DFT results

At the BLYP level, ZrTiAg2In2 in P-4m2 (remark: doubtful: it includes the strain energy of another functional's geometry) shows an energy of mixing from ZrAgIn and TiAgIn in the F-43m structure of 7.122 meV/atom.